Simulation summary

With PBE0-D3(BJ)/SMD//B3LYP-D4 with no outer waters and a literature proton hydration energy, we obtain for the dissociation of aqueous [La(H<sub>3</sub>SiO<sub>4</sub>)(H<sub>2</sub>O)<sub>7</sub>]²⁺ into [La(H<sub>3</sub>SiO<sub>4</sub>)(OH)(H<sub>2</sub>O)<sub>6</sub>]⁺ and H⁺ (ligand, in any protonation state: silicate) (remark: the same calculation in ωB97M-V/SMD missed its lab check; the method's mean absolute error on like measurements is 4.1 log units) a pKa at 25 °C of 11.6. With PBE0-D3(BJ)/SMD//B3LYP-D4 with no outer waters and a literature proton hydration energy, we obtain for the aqueous deprotonation reaction [Sn(C<sub>6</sub>H<sub>5</sub>O<sub>2</sub>)(H<sub>2</sub>O)<sub>2</sub>]⁺ → [Sn(C<sub>6</sub>H<sub>4</sub>O<sub>2</sub>)(H<sub>2</sub>O)<sub>2</sub>] + H⁺ (ligand, in any protonation state: catecholate) (remark: the same calculation in ωB97M-V/SMD missed its lab check; the method's mean absolute error on like measurements is 4.1 log units) a pKa at 25 °C of 0.2. With LC-ωPBE-D3(BJ)/SMD//B3LYP-D4 with no outer waters and a literature proton hydration energy, we obtain for the reaction of [Ru(C<sub>3</sub>H<sub>2</sub>O<sub>4</sub>)(H<sub>2</sub>O)<sub>4</sub>] with H<sub>2</sub>O in water to give [Ru(C<sub>3</sub>H<sub>2</sub>O<sub>4</sub>)(OH)(H<sub>2</sub>O)<sub>4</sub>]⁻ and H⁺ (ligand, in any protonation state: malonate) (remark: the same calculation in ωB97M-V/SMD missed its lab check; the method's mean absolute error on like measurements is 4.1 log units) a pKa at 25 °C of 19.3. Calculations on the acid ionization of [Te(HO<sub>2</sub>)(OH)<sub>3</sub>(H<sub>2</sub>O)] to [TeO(HO<sub>2</sub>)(OH)<sub>2</sub>]⁻ and H⁺ with loss of H<sub>2</sub>O in aqueous solution (ligand, in any protonation state: peroxide) with PBE0-D3(BJ)/SMD//B3LYP-D4 with 12 explicit outer waters (remark: the same calculation in ωB97M-V/SMD missed its lab check; the method's mean absolute error on like measurements is 2.2 log units) yield a pKa at 25 °C of 3.7. Calculations on [Ag(C<sub>5</sub>H<sub>7</sub>O<sub>2</sub>)(H<sub>2</sub>O)] = [Ag(C<sub>5</sub>H<sub>7</sub>O<sub>2</sub>)(OH)]⁻ + H⁺ in aqueous solution (ligand, in any protonation state: acetylacetonate) with r²SCAN-D4/SMD//B3LYP-D4 with no outer waters and a literature proton hydration energy (remark: the same calculation in ωB97M-V/SMD missed its lab check; the method's mean absolute error on like measurements is 4.0 log units) yield a pKa at 25 °C of 10.8.